| compound | space group | case | theory | remark | theoretical band gap [eV] | observed |
|---|---|---|---|---|---|---|
| CdNa2STe | Cm, No. 8 | - | HSE06 | - | 2.21 | - |
| GaLiRb2F6 | Fm-3m, No. 225 | - | MVS | - | 8.00 | - |
| 1T-HfS2 | P-3m1, No. 164 | +3.6% [1-100] uniaxial strain, lateral dimensions fixed | HSE06+D3(BJ) | - | 1.91 | unstrained HfS2 (P-3m1): band gap 1.96 eV (indirect) |
| GaIr2Sr2Si | P4mm, No. 99 | - | HSE06 | - | 0.00 | - |
| ordered Cd0.625Hg0.125Zn0.25Se | P3m1, No. 156 | - | DD-PBE0 | - | 1.07 | - |
| ordered CsBeP0.5As0.5 | P-6m2, No. 187 | - | LDA | doubtful: the gap is so narrow that the bands may be crossed or inverted | 0.11 | - |
| Sn2ZrS2Se4 | P3m1, No. 156 | - | mTASK | - | 1.38 | - |
| InTlSe2O6F2 | Pm, No. 6 | - | PBEsol+D3(BJ) | - | 1.85 | - |
| ordered Mo0.5W0.5Se1.75S0.25 | Cm, No. 8 | -1% strain applied along the [001] axis | LDA | - | 0.83 | - |
| MgHg2STe2 | Cm, No. 8 | - | HISS+SOC | - | 1.01 | - |
| K3TeF | Pm-3m, No. 221 | - | LDA | - | 2.65 | - |
| PtSeBr2 | P21/m | - | HSE06 | - | 1.93 | - |